| Compound | Space group | Method | Mean atomic volume [Å³ per atom] |
|---|---|---|---|
| Cu8 Mo3 Te16 W1 | P-4m2, No. 115 | r2SCAN+rVV10 | 27.6 |
| K2 Ni1 Sb2 | Cmcm, No. 63 | r²SCAN | 31.3 |